Calculated properties

MACE-MPA-0 (machine-learned potential) predicts that La-site Ba in La₂BiS in #166 (site fraction 1/14) has a substitution energy E_sub of 0.56 eV.